DFT results

AsGa2P (space group P3m1) / PET-OMat-S (machine-learned potential) / G_Hill: 41.84 GPa / Young's modulus (Voigt–Reuss–Hill average): 103.8 GPa / elastic stiffness constant C11: 126.4 GPa / elastic stiffness constant C12: 43.88 GPa / elastic stiffness constant C13: 26.55 GPa / elastic stiffness constant C33: 151.6 GPa
InAlPSb (space group R3m), +2% biaxial strain in the (0001) plane / SevenNet-l3i5 (machine-learned potential) / V/N: 29 Å³/atom
AuLa2Si4Ti3 (space group P-4m2), on the lattice of La2Mn3AuSi4 / DFT (LDA) / mean NN distance: 2.512 Å / average Ti-site bond length (4 nearest neighbors): 2.472 Å
C4Ta3Ti3 (space group P3m1) / MACE-MPA-0 (machine-learned potential) / lowest optical phonon frequency at Γ (imaginary shown as negative): -69.50 cm⁻¹
InNa3Se2 (space group Pmmm), at 2 GPa / DFT-r2SCAN (remark: doubtful: the k-mesh, or the interpolation on it, may be too coarse) / V/N: 29 Å³/atom
Hf2N5Nb3 (space group R-3m), at 10 GPa / DFT-PBEsol / V/N: 11 Å³/atom
AuCl6Cs2Na (space group I4/mmm) / MACE-MPA-0+D3(BJ) (machine-learned potential) / lowest optical phonon frequency at Γ (imaginary shown as negative): -32.17 cm⁻¹
Ni7PtSi8 (space group Cm) / DFT-PBE / V/N: 13 Å³/atom
Cl2P2TiW (space group P-6m2) / DFT-PBEsol (remark: doubtful: it includes the strain energy of another functional's geometry) / ΔHf: -0.1 eV per atom
PbSnTe3 (space group R3m) / DFT (LDA) / V/N: 31 Å³/atom
AlGa2P3 (space group P-3m1), on the lattice of In2AlP3 / DFT (LDA) / near-Fermi-level density of states (DOS, window half-width ≈ 0.2 eV): 0.557 states/eV per atom
vacancy-ordered double perovskite Br6Rb2Sn, +1% biaxial strain in the (110) plane / HSE06@PBE / computed lowest direct band-gap energy E_dir: 2.325 eV